Calculated properties

- bcc elemental iron, substitutional Hf: DFT (PBEsol) local moment on the solute -0.2 μB, change in the total moment from the defect -3.7 μB